Within HSE12s, AuBiTe(001) surface (P2₁3, #198) (6.9 Å thick) is found to have a valence band maximum below the vacuum level of 4.89 eV.
Within TM, Pt₂Ag₃ (P2/m, #10) is found to have a DOS within ~0.4 eV of EF of 0.486 states/eV per atom.